First-principles data

* monoclinic Au1 Cd1 Cs2 O1 (P2_1/m), (010)-oriented surface, 9.7 Å film: GGA-PBEsol IP 2.6 eV